First-principles data

formula, space group, system, theory, remark, result
a-HfO2/a-Al2O3 stack, -, Hf atom (bonded to 6 O at 1.93 to 2.79 Å; 2.5 Å from the defect's centre; 1.1 Å into the amorphous HfO2 from the interface) at an O vacancy (charge +2; 1.0 Å into the amorphous Al2O3 from the interface) in a stack, HSE06 ΔSCF, atoms' shifts narrowly missed their lab check; one small model of the interface; includes a wider rearrangement of the stack; the frozen core made Hf's shifts 21% too large in test molecules, Hf 4f core-level shift relative to the same atom in the defect-free structure 0.39 eV
amorphous HfO2 between TiN(001) electrodes with 5.2 more O per nm², -, Hf atom (bonded to 7 O at 2.05 to 2.40 Å; 2.5 Å from the defect's centre; 3.5 Å into the amorphous HfO2 from the electrode's outer plane) at an O vacancy (2.1 Å into the amorphous HfO2 from the electrode's outer plane) in a stack, LAK ΔSCF on r2SCAN geometries, "atoms' shifts narrowly missed their lab check; one small model of the interface; the stack has a lower, rebuilt form; a final state screened by an electron from the metal, up to 1 eV under the poorly screened one; the shift's zero is unsure by a few tenths of an eV; the frozen core made Hf's shifts 21% too large in test molecules", ΔE_B(Hf 4f) relative to the mean E_B 3 to 5.5 Å from the metal in amorphous HfO2 without the defect 0.50 eV
a-HfO2/a-SiO2 stack, -, Hf atom (bonded to 6 O at 2.06 to 2.29 Å; 0.0 Å from the defect's centre; 2.0 Å into the amorphous HfO2 from the interface) at a regular Hf atom (as a self-trapping site) (charge -1; spin moment 1 μB; 2.0 Å into the amorphous HfO2 from the interface) in a stack, PBEsol ΔSCF on HSE06 geometries, atoms' shifts narrowly missed their lab check; one small model of the interface; the mean of any spin-split line; includes a wider rearrangement of the stack; the frozen core made Hf's shifts 21% too large in test molecules, hafnium 4f binding energy minus its average over the interior of the amorphous HfO2 lacking the defect -0.73 eV
monoclinic hafnia, -, "Ir replacing Hf, charge -1, atom: Hf with 7 O at 2.04 to 2.28 Å, 3.6 Å from the defect", r2SCAN ΔSCF, "such values missed their lab check, which had only other elements; the frozen core may make Hf's shifts 10 to 20% too large", "Hf 4f core-level shift relative to the perfect crystal -0.45 eV; Hf 4f BE shift due to initial-state effects, relative to the perfect lattice -0.40 eV; ΔE_B(Hf 4f) due to final-state effects (vs. the pristine host) -0.05 eV"
ordered Hf0.5Zr0.5O2, "Pc, #7", "La replacing Zr, polar orthorhombic phase, Hf and Zr in alternate (001) planes, charge -1, atom: Hf with 7 O at 2.01 to 2.32 Å, 3.7 Å from the defect", HSE06 ΔSCF on r2SCAN geometries, "such values missed their lab check, which had only other elements; the frozen core may make Hf's shifts 10 to 20% too large", Hf 4f core-level shift relative to the perfect crystal -0.30 eV